Computed values

Calculations on the reaction Ti(N(CH3)2)* → Ti(CH3NCH2)* + H* on N/Ti-terminated TiN(100) with RPBE//rev-vdW-DF2 (remark: this method puts whole depositions too far uphill) yield a ΔE_r (each adsorbed species calculated separately) of 0.62 eV. Calculations on the Langmuir–Hinshelwood step H₂* + F* → HF* + H* on Si/Ti-terminated Ti₅Si₃(0001) with r2SCAN+rVV10//rev-vdW-DF2 (remark: the same calculation in rev-vdW-DF2 missed its lab check; run without spin, with rev-vdW-DF2's change with spin added; the program warned about an electronic state; a much lower path may exist) yield a barrier height from the separately adsorbed reactants of 2.94 eV. Calculations on the gas-phase reaction In(tBu)Cl2 → InHCl2 + Me2C=CH2 with PBE0-D3(BJ) (remark: not checked against measurements) yield a ΔH‡_298K for a single step of 206.9 kJ mol⁻¹ and a ΔS‡ (298 K, 1 bar), one step of -15 J/(mol K). Calculations on the Ti interstitial (Tiᵢ) in 4H-SiC (4H polytype, charge +1, spin 3/2, about C3v symmetry, nucleus: Ti with 6 C at 2.12 to 2.34 Å and 6 Si at 2.22 to 2.47 Å, part of the defect and with the most spin) with PBEsol on HSE06 geometries (remark: transition-metal guests' couplings missed their lab check; the orbital term is left out, and may be large) yield a dipolar hyperfine constant T for ⁴⁷Ti (A∥ = a_iso + 2T) of -0.01 MHz. Calculations on tetrakis(dimethylamido)molybdenum adsorbed on a full inhibitor layer of (dimethylamino)trimethylsilane (bound by SiMe3(NMe2) → SiC5H14N* + ½ H2; 2.0 per nm²), less one molecule per cell, on bare Mo(110) surface (slab cell with a surface area of 1.54 nm²) with r2SCAN+rVV10 yield a shortest distance from the molecule's N to the surface's Mo of 2.20 Å, a shortest Mo–Mo distance between the molecule and the surface of 2.78 Å, a vertical position of the precursor's Mo atom relative to the topmost non-hydrogen atom of the unperturbed layer, positive above of -2.3 Å and a net Bader charge on the adsorbed molecule of -0.79 e. Calculations on the isolated neutral Mn–Ta diatomic system (ΔE = E_pair − ΣE_atom, lowest electronic state identified) with scalar-relativistic PBE0 (remark: not checked against measurements) yield an interaction potential at an internuclear distance of 0.7 Å of 661.5 eV, an interaction potential at an internuclear distance of 0.8 Å of 365.6 eV and an interaction potential at an internuclear distance of 0.9 Å of 206.7 eV. Calculations on perovskite SrTiO3 with 1 Zr for Ti in 4 formula units ((110) film clamped to the lattice of SrRuO3, space group P1) with DD-PBE0 on r2SCAN+rVV10 geometries (remark: not checked against measurements; for one orientation of the dopants) yield a theoretical bandgap of 3.92 eV. Calculations on fcc Ir symmetric tilt Σ5 (310)/[001] GB with Ru solute (substitutional at an Ir site 2.3 Å from the GB plane, one solute per 0.94 nm²) with DFT (r2SCAN) (remark: this method missed its lab check) yield a segregation energy ΔE_seg from a bulk Ir substitutional site (negative if bound) of 0.04 eV. Calculations on the reaction CNH2* → NH2* + C* on Ni-terminated δ-Ni2Si(100) (axes b < a < c) with RPBE//rev-vdW-DF2 (remark: not checked against measurements) yield a ΔE_r (each adsorbed species calculated separately) of -0.03 eV. Calculations on outdiffusion of oxygen at the NiSi₂(111) surface with Si termination (2.0 O atoms/nm², from the lowest-energy site at a depth of 2.58–5.16 Å to the lowest-energy site within 2.58 Å below the surface) with rev-vdW-DF2 + harmonic transition-state theory (remark: not checked against measurements; a whole plane shifted sideways, so it may depend on the slab's size) yield a log10 of the rate coefficient in 1/s at 200 °C of 4.5, a log10 of the rate coefficient in 1/s at 300 °C of 6.0 and a log10 of the rate coefficient in 1/s at 400 °C of 7.0. Calculations on the gas-phase dissociative ionization e⁻ + CF3CH=CF2 → CF2=CH + CF3⁺ + 2 e⁻ (parent molecule: 1,1,3,3,3-pentafluoropropene) with B2GP-PLYP-D3(BJ)//ωB97X-D3(BJ) (remark: this method's mean absolute error is over its lab check's limit) yield a thermochemical threshold at 0 K of 13.76 eV. With harmonic transition-state theory on optB88-vdW//rev-vdW-DF2, we obtain for Nb(CH₃)₃Cl(a) → Nb(CH₃)₃(a) + Cl(a) on the Si-terminated (101̄2) face of NbSi₂ (remark: the same calculation in rev-vdW-DF2 missed its lab check on barriers; the surface itself rearranges; the barrier may be far too high, as the path may not begin at the reactant's lowest pose) a common logarithm of the rate constant of the back reaction in s⁻¹ per site, at 300 °C and unit coverages of 4.2. Calculations on wz-Al₀.₈₃Sc₀.₁₇N with a cation-site In concentration of 2.08% (stress-free, Al₃₉Sc₈InN₄₈ SQS supercell, one configuration) with hybrid DFT (HSE06) yield an ε_⊥(0) relative to c at fixed strain of 8.58 and a κ_33 (static, fixed strain) of 10.77. Calculations on the reaction MoCl5 → MoCl4* + Cl* at a full inhibitor layer of (dimethylamino)trimethylsilane (bound by SiMe3(NMe2) → SiC4H12N* + CH3*; 0.9 per nm²) on bare amorphous Al₂O₃ substrate (cell footprint 1.11 nm², gas pressure set to 10 Pa) with transition-state theory on HSE06-D3(BJ)//r2SCAN+rVV10 (remark: not checked against measurements; an unconfirmed saddle; one patch of a glass that a learned potential made; the product can fall back, so it assumes a further step that takes 1 s; with estimated vibrations) yield a log10 of the net turnover frequency in s⁻¹ at 250 °C, neglecting competing reactions of 2.9, a log10 of the net turnover frequency in s⁻¹ at 400 °C, neglecting competing reactions of -0.3 and a log10 of the net turnover frequency in s⁻¹ at 550 °C, neglecting competing reactions of -2.8. With DFT (LDA), we obtain for rutile TiO2 with 6 Hf for Ti in 8 formula units (one quasi-random cell, stress-free, space group Cm, the ideal rutile cell's axes a ≤ b) (remark: not checked against measurements; the cell is polar, so this may be a frozen ferroelectric's response; undoped rutile TiO2 comes out much too soft; includes local shifts around the defects) a P_ion (formal charges) of 5.9 μC/cm². Calculations on an O atom (bonded to 1 In and 2 Ga; 2.77 Å from the defect) at an O vacancy (charge 0; the missing O was bonded to 2 In and 1 Ga; nearest metals Ga at 1.6 Å, In at 1.8 Å, In at 2.4 Å, Ga at 3.3 Å and Zn at 3.4 Å) in amorphous InGaZnO₄ cooled from the melt at 3 K/ps with DFT (r2SCAN) (remark: not checked against measurements; a learned potential made the glass; with the core hole its sign may differ) yield an initial-state ΔBE(O 1s) vs. the O mean in the defect-free film of -0.51 eV and an initial-state O 1s core-level shift (CLS) from the same atom's binding energy in the pristine structure of -0.06 eV. With r2SCAN+rVV10, we obtain for the Ruddlesden-Popper phase Sr₂HfO₄ (relaxed to zero stress, P42/ncm symmetry) (remark: not checked against measurements) an average distance from Sr to its bonded neighbors of 2.627 Å, a minimum bond length around Sr of 2.404 Å, an effective co-ordination number of strontium of 6.6, a greatest distance of any Sr atom from its ideal site of 0.13 Å, an average distance from Hf to its bonded neighbors of 2.071 Å and a minimum bond length around Hf of 2.051 Å. With r2SCAN+rVV10, we obtain for a B atom (bonded to 3 Cl, and to O of the surface) of intact adsorbed BCl3 on α-cristobalite SiO2(101) with 2.4 OSiMe3 and 2.4 OH per nm² (coverage 0.61 per nm²) (remark: one of several forms of this termination; at best metastable, as a reacted form is lower) a shortest B-Cl bond distance of 1.82 Å, a maximum bond distance r_max(B–Cl) of 1.83 Å, a bond length between adsorbate B and surface O of 1.61 Å and a vertical position with respect to the top non-H surface atom prior to adsorption of -2.0 Å. With optB88-vdW//r2SCAN+rVV10, we obtain for the reaction Mo(CO)5* + H2 → Mo(CO)5(H2) (which leaves the surface) on AlN(0001), with NH2 on three in four of the top Al atoms and NH3 on the rest, carrying the product of Mo(CO)6 → Mo(CO)5* + CO (slab cell with a surface area of 1.00 nm²) (remark: not checked against measurements; the polar slab has an unscreened field) an activation barrier from the adsorbed state of 0.92 eV, an E_TS relative to the separated reactants of 0.81 eV, an energy change of reaction from isolated reactants to adsorbed products of 0.33 eV, an E(separated products) − E(separated reactants) of 0.88 eV and an energy cost of desorbing the volatile by-product of 0.55 eV. With DFT-PBEsol, we obtain for anatase (TiO₂)_16 containing 1 substitutional Hf at Ti positions (stress-free, space group P-4m2, the ideal anatase cell's axes a ≤ b, single domain at 0 K and fixed strain) (remark: the same calculation in r2SCAN+rVV10 missed its lab check) a b-axis relative permittivity between −1 and +1 MV/cm of 67.6, a b-axis polarisation at 1 MV/cm relative to zero field of 5.90 μC/cm² and an energy stored per unit volume in a 1 MV/cm field parallel to b of 2.90 J/cm³. With rev-vdW-DF2, we obtain for H₂* → 2 H* on Si-terminated tetragonal WSi₂(112) (remark: this method missed its lab check) a reaction barrier measured from the adsorbed reactant of 0.65 eV and a TS energy vs. gas-phase reactant of 0.59 eV. With DFT-PBEsol, we obtain for rutile TiO2 with 2 Al for Ti and 1 O vacancy in 16 formula units (lowest arrangement found, (100) film clamped to the lattice of RuO2, space group P1, the ideal rutile cell's axes, single domain at 0 K and fixed strain) (remark: the same calculation in r2SCAN+rVV10 missed its lab check; the rutile cell can't hold a distortion that may lower it; the cell is polar, so this may be a frozen ferroelectric's response; undoped rutile TiO2 comes out much too soft) a min. principal dielectric constant (static) of 54.6, a principal static dielectric constant ε_2 (ε_1 ≤ ε_2 ≤ ε_3) of 88.9 and a largest principal component of the total (electronic + ionic) static dielectric tensor of 105. Calculations on the gas-phase reaction Ru(C2H5)Cp(CO)2 + cyclo[OSiH2OSiH2] → Ru(OSiH2OSiH2CH2CH3)Cp(CO)2 (second reactant: a molecular model of a siloxane ring of two Si; surface modeled: silica) with transition-state theory with Eckart tunneling on PW6B95-D3(BJ)//ωB97X-D3(BJ) (remark: not checked against measurements; part of the path wasn't followed, so the barrier may be higher) yield a base-10 logarithm of the limiting high-pressure rate constant k_∞ in cm³ molecule⁻¹ s⁻¹ at 100 °C of -39.6, a base-10 logarithm of the limiting high-pressure rate constant k_∞ in cm³ molecule⁻¹ s⁻¹ at 200 °C of -34.4, a base-10 logarithm of the limiting high-pressure rate constant k_∞ in cm³ molecule⁻¹ s⁻¹ at 300 °C of -31.0 and a base-10 logarithm of the limiting high-pressure rate constant k_∞ in cm³ molecule⁻¹ s⁻¹ at 400 °C of -28.6. With r2SCAN with a full core hole, we obtain for an O atom (of a hydroxyl; neighbours Ga at 2.02 Å (which has 5 O), Zn at 2.07 Å (4 O), In at 2.48 Å (6 O); H at 0.979 Å; 0.98 Å from the defect) at interstitial H (charge +1; as a hydroxyl; nearest metals Ga at 2.5 Å, Zn at 2.6 Å, In at 2.8 Å, In at 2.8 Å and In at 3.0 Å) in non-crystalline In–Ga–Zn oxide with [In]:[Ga]:[Zn] = 2:2:1 (1 eV line broadening, absolute energy scale set by the measured peak of ZnO) (remark: not checked against measurements; a learned potential made the glass) a cross-section at the top of the only O K-edge NEXAFS peak of 1.43 Mb. Calculations on the gas-phase dissociation MeNHNH2 → NHMe + NH2 (parent molecule: methylhydrazine) with ωB97M-V//ωB97X-D3(BJ) (remark: not checked against measurements) yield a BDE(0 K) of 2.71 eV. Calculations on the aqueous cleavage of the Sb-O bond of Sb(OH)2-OSb(OH)2 (a cluster model of the native oxide of a III-V compound of Sb) by HF2⁻ (3 further explicit waters, etchant at 1 mol/L, associative path) with LC-ωPBE-D3(BJ)/SMD//B3LYP-D4 (remark: this method missed its lab check) yield an overall free-energy barrier ΔG‡ (25 °C, largest climb from the reactants or any earlier minimum) of 32.5 kJ mol⁻¹ and a decadic logarithm of the Eyring–Polanyi rate per bond in s⁻¹ at 25 °C with etchant at 1 mol dm⁻³ of 7.1. With r2SCAN-D4//rev-vdW-DF2, we obtain for solid Co(C8H8)(C5H5) (C8H8 has SMILES C1=CC=CC=CC=C1) (molecular solid, space group: P21/c, formula units per primitive cell: 4) (remark: the same calculation in rev-vdW-DF2 missed its lab check on differences between like compounds) an E_sub (no ZPE or thermal corrections) of 90.5 kJ mol⁻¹, a sublimation enthalpy at 298 K, estimated as the static lattice energy magnitude minus 2RT of 85.6 kJ mol⁻¹ and a D4 dispersion correction to the static sublimation energy of 57.7 kJ mol⁻¹. Calculations on a ferroelectric o-phase (Pca21) Hf₀.₅Zr₀.₅O₂ (001) layer between two grounded O-terminated IrO₂ (100) contacts (8 cation planes thick, ordered alloy, rutile IrO2 strained to fit the film, abrupt single-domain model, polarization counted from cubic fluorite, polarized from bottom to top, with one O vacancy in the outermost layer at the bottom interface, one per 79 Å², neutral cell) with RPBE on r2SCAN+rVV10 geometries (remark: not checked against measurements; includes a change in the film far from the defect; the film became distorted at an interface) yield an uncorrected vacancy formation energy referenced to O₂ at 0 K of 1.80 eV. Calculations on the reaction Ru(C6H6)(chd) → C12H13Ru* + H* (by C-H scission; Ru(C6H6)(chd) = (benzene)(1,3-cyclohexadiene)ruthenium) at a full inhibitor layer of (dimethylamino)trimethylsilane (bound by SiMe3(NMe2) → SiC5H14N* + ½ H2; 1.9 per nm²) on bare Ru(0001) surface (cell footprint 1.57 nm², gas pressure set to 10 Pa) with transition-state theory on r2SCAN+rVV10 (remark: not checked against measurements; the inhibitors move aside, over an unknown barrier; with estimated vibrations) yield a log10 of the reverse rate constant in s⁻¹ at 250 °C of 6.8 and a log10 of the reactive sticking probability at 250 °C of -0.1. Calculations on Ru in place of one Ti atom in the top plane of the Ti(0001) surface with RPBE on rescaled rev-vdW-DF2 geometries (remark: the same calculation in rev-vdW-DF2 missed its lab check on pure metals; magnetic, but relaxed without spin) yield a substitution energy of Ru for Ti relative to bulk Ru and bulk Ti of -0.96 eV and a ΔE_seg (this site minus the equivalent site at 4.5 Å depth) of -0.52 eV. With a collision-limit estimate on ωB97M(2)//PBE0-D3(BJ), we obtain for the gas-phase reaction SnH3(NEt2) → SnH2(NEt2) + H (remark: not checked against measurements) a log10(k∞,max/s⁻¹) at 200 °C of -16.6, a log10(k∞,max/s⁻¹) at 300 °C of -10.7 and a log10(k∞,max/s⁻¹) at 400 °C of -6.7. Calculations on substitutional Cu (Cu_{C}) in diamond (C) (neutral charge state, spin magnetic moment 3 μ_B) with r2SCAN + T-matrix and Boltzmann transport (remark: this method missed its lab check; leaves out scattering by the defect's spin or reorientation; rough, as it's largely extrapolated to long waves) yield a phonon thermal conductivity at room temperature and a defect density of 1 × 10²¹ cm⁻³ of 170 W m-1 K-1.